Calculations on the etch step (*Si)Si(OH)3 + H2O(g) → *SiH + Si(OH)4(g) (H2O breaking the last Si-Si back bond; once the site has reacted with 2 H2O) on mono-H-terminated Si(100)-(2×1) (one H bonded to each dimer atom) (1.18 nm² cell) with transition-state theory on HSE06-D3(BJ)//r2SCAN+rVV10 (remark: r2SCAN+rVV10 missed its lab check on barriers; a higher saddle may lie on the way) yield a log10 of the rate per empty site in s⁻¹ for gas-phase reactant at 1 Torr crossing the barrier at 25 °C of -15.8, a log10 of the rate per empty site in s⁻¹ for gas-phase reactant at 1 Torr crossing the barrier at 250 °C of -8.2, a log10 of the rate per empty site in s⁻¹ for gas-phase reactant at 1 Torr crossing the barrier at 600 °C of -4.1, a log10 of the first-order rate constant in s⁻¹ for reaction of the adsorbed reactant at 25 °C of -11.6, a log10 of the first-order rate constant in s⁻¹ for reaction of the adsorbed reactant at 250 °C of -1.6 and a log10 of the first-order rate constant in s⁻¹ for reaction of the adsorbed reactant at 600 °C of 3.8.

Calculations on the reaction AlMe3 → AlMe2* + Me* (AlMe3 = trimethylaluminium) at a full inhibitor layer of aniline (bound by aniline → C6H6N* + ½ H2; 1.9 per nm²), less one molecule per cell, on bare Ru(0001) slab (1.57 nm² cell) with r2SCAN+rVV10 (remark: not checked against measurements; other bonds change too) yield a saddle-point energy relative to the isolated reactants of -2.63 eV and a reaction energy from the separated reactants to the adsorbed products of -2.90 eV.

Calculations on a substitutional Cu atom in bcc Fe (space group Im-3m, cubic) with DFT-PBEsol yield a local magnetic moment on the solute atom of 0.1 Bohr magnetons and a difference in total spin moment between the defective and perfect supercells, M(defect) − M(perfect) of -2.5 Bohr magnetons.

Calculations on an O atom (neighbours Ga at 1.88 Å (which has 4 O), Zn at 1.96 Å (4 O), In at 2.40 Å (6 O), In at 2.41 Å (6 O)) in amorphous InGaZnO4 of low density (5.53 g/cm³) (defect-free, quenched sample 3, 1 eV broadening, energy scale calibrated to ZnO's measured peak) with LAK with a full core hole on r2SCAN geometries (remark: such values missed their lab check; a learned potential made the glass) yield a X-ray absorption onset E_onset at the O K edge (0.25 Mb criterion) of 531.75 eV, a centroid energy of the O K-edge absorption spectrum between 528 and 548 eV of 538.28 eV, an O K-edge XANES peak energy (peak 1 of 2) of 533.3 eV and an energy of the 2nd of 2 maxima in the oxygen K-edge X-ray absorption spectrum of 537.0 eV.

Calculations on C on Si's site next to a vacancy of O in α-quartz SiO2 (space group P3221) (charge +2) with DFT-r2SCAN (remark: such values missed their lab check; an unsure alignment) yield a ΔEB(O 1s) w.r.t. perfect bulk (initial-state approx., 1 atom, 5.2 Å from defect center) of 1.47 eV, a ΔEB(Si 2p) w.r.t. perfect bulk (initial-state approx., 1 atom, 5.2 Å from defect center) of 2.16 eV and a ΔEB(Si 2p) w.r.t. perfect bulk (initial-state approx., 1 atom, 5.3 Å from defect center) of 2.15 eV.

Calculations on Si on Al's site next to Si on Al's site in wurtzite AlN (space group P63mc) (in its lowest form at each charge) with DFT-HSE06 (remark: the pair may not be bound; not checked against measurements) yield a trap level Et − Ev (+2/0) of 4.83 eV, a pressure dependence of the (+2/0) level above EV, d(ET − EV)/dP of 21 meV/GPa and a d(EC − ET)/dp, +2/0 level of 22 meV/GPa.

With a mean-field microkinetic model on rev-vdW-DF2 (worse than guessing on published processes), we obtain for thermal-mode ALD Mo on Mo(110) (precursor: MoOF4, co-reactant: H2) (doses: 10 Pa for 2 s then 100 Pa for 10 s, with 5 s purges) (remark: this model missed its lab check; saturation is unsure, as dense layers rebuild the surface; no growth of Mo; that may be false, as this functional puts deposition too far uphill) a net number of Mo atoms deposited per unit area per cycle at 100 °C of 0.00 atoms/nm² and a net number of Mo atoms deposited per unit area per cycle at 200 °C of 0.00 atoms/nm².

Calculations on the reaction Hf* + 4 F* + SiBr4(g) → Hf vacancy + HfF3Br(g) + SiFBr3(g) at a top Hf atom (originally bonded to 5 F and 1 O) on amorphous HfO2 with 6.7 F per nm² (1.19 nm² cell) with rev-vdW-DF2//r2SCAN+rVV10 (remark: r2SCAN+rVV10 missed its lab check on which materials etch; one patch of a glass that a learned potential made; the surface is metastable, as it has a lower form) yield a net reaction energy per atom removed of 3.14 eV.